YCoB (space group P4/nmm, #129)
functional: r²SCAN+rVV10
reflectivity (450 nm): 45 %
reflectivity (550 nm): 47 %
reflectivity (633 nm): 48 %
reflectivity (650 nm): 49 %

Ta4CoCu (space group P4/mcc, #124)
functional: r2SCAN meta-GGA
reflectivity (450 nm): 54 %
reflectivity (550 nm): 57 %
reflectivity (633 nm): 56 %
reflectivity (650 nm): 57 %

In2TaNb2S6 (space group R32)
functional: r²SCAN+rVV10
reflectivity (450 nm): 41 %
reflectivity (550 nm): 34 %
reflectivity (633 nm): 36 %
reflectivity (650 nm): 38 %

DyNi2P2 (space group I4/mmm)
functional: r2SCAN meta-GGA
reflectivity (450 nm): 43 %
reflectivity (550 nm): 43 %
reflectivity (633 nm): 46 %
reflectivity (650 nm): 48 %

MgPt9Zn2 (space group P4/mmm, #123)
functional: r2SCAN meta-GGA
reflectivity (450 nm): 64 %
reflectivity (550 nm): 66 %
reflectivity (633 nm): 63 %
reflectivity (650 nm): 63 %

Ba2Pd3Si5 (space group Ibam, #72)
functional: r2SCAN meta-GGA
reflectivity (450 nm): 42 %
reflectivity (550 nm): 47 %
reflectivity (633 nm): 51 %
reflectivity (650 nm): 52 %

TiV3C (space group Pnma, #62)
functional: r2SCAN meta-GGA
reflectivity (450 nm): 52 %
reflectivity (550 nm): 52 %
reflectivity (633 nm): 56 %
reflectivity (650 nm): 56 %

Ca3In8 (space group C2/m)
functional: r2SCAN meta-GGA
reflectivity (450 nm): 66 %
reflectivity (550 nm): 67 %
reflectivity (633 nm): 68 %
reflectivity (650 nm): 68 %

Mo4Rh3Pt2 (space group C2/m, #12)
functional: r2SCAN meta-GGA
reflectivity (450 nm): 66 %
reflectivity (550 nm): 65 %
reflectivity (633 nm): 66 %
reflectivity (650 nm): 67 %

BaCaPtAl (space group R3m, #160)
functional: r²SCAN+rVV10
reflectivity (450 nm): 53 %
reflectivity (550 nm): 56 %
reflectivity (633 nm): 63 %
reflectivity (650 nm): 64 %

Zr3Co2Zn3 (space group P-62m)
functional: r2SCAN meta-GGA
reflectivity (450 nm): 54 %
reflectivity (550 nm): 58 %
reflectivity (633 nm): 57 %
reflectivity (650 nm): 57 %

LaYNiCu (space group F-43m)
functional: r2SCAN meta-GGA
reflectivity (450 nm): 39 %
reflectivity (550 nm): 49 %
reflectivity (633 nm): 46 %
reflectivity (650 nm): 45 %

InSbTe2 (space group R3m)
functional: r²SCAN+rVV10
reflectivity (450 nm): 68 %
reflectivity (550 nm): 67 %
reflectivity (633 nm): 68 %
reflectivity (650 nm): 67 %

Mg7Bi (space group Fm-3m, #225)
functional: r2SCAN meta-GGA
reflectivity (450 nm): 82 %
reflectivity (550 nm): 80 %
reflectivity (633 nm): 75 %
reflectivity (650 nm): 75 %

ZrTeS (space group Pm)
functional: r²SCAN+rVV10
reflectivity (450 nm): 34 %
reflectivity (550 nm): 38 %
reflectivity (633 nm): 36 %
reflectivity (650 nm): 37 %

YTaAl (space group P4/nmm, #129)
functional: r2SCAN meta-GGA
reflectivity (450 nm): 44 %
reflectivity (550 nm): 52 %
reflectivity (633 nm): 52 %
reflectivity (650 nm): 53 %

Ba2Pd3Ga5 (space group Ibam, #72)
functional: r2SCAN meta-GGA
reflectivity (450 nm): 44 %
reflectivity (550 nm): 59 %
reflectivity (633 nm): 64 %
reflectivity (650 nm): 64 %

Ba2AuAl6Si4 (space group R-3m, #166)
functional: r2SCAN meta-GGA
reflectivity (450 nm): 47 %
reflectivity (550 nm): 43 %
reflectivity (633 nm): 42 %
reflectivity (650 nm): 41 %

MgRhIrSi (space group F-43m)
functional: r2SCAN meta-GGA
reflectivity (450 nm): 49 %
reflectivity (550 nm): 46 %
reflectivity (633 nm): 46 %
reflectivity (650 nm): 47 %

LaRhSn (space group Pnma)
functional: r2SCAN meta-GGA
reflectivity (450 nm): 50 %
reflectivity (550 nm): 44 %
reflectivity (633 nm): 46 %
reflectivity (650 nm): 47 %

La3Mg4Pd4 (space group Immm, #71)
functional: r2SCAN meta-GGA
reflectivity (450 nm): 48 %
reflectivity (550 nm): 53 %
reflectivity (633 nm): 59 %
reflectivity (650 nm): 61 %

Mo2PdPt3 (space group Pmm2, #25)
functional: r2SCAN meta-GGA
reflectivity (450 nm): 66 %
reflectivity (550 nm): 62 %
reflectivity (633 nm): 60 %
reflectivity (650 nm): 60 %

NiSnS (space group Pca21)
functional: r2SCAN meta-GGA
reflectivity (450 nm): 50 %
reflectivity (550 nm): 54 %
reflectivity (633 nm): 55 %
reflectivity (650 nm): 55 %

Nb4ZnInC2 (space group P-6m2, #187)
functional: r2SCAN meta-GGA
reflectivity (450 nm): 51 %
reflectivity (550 nm): 45 %
reflectivity (633 nm): 46 %
reflectivity (650 nm): 46 %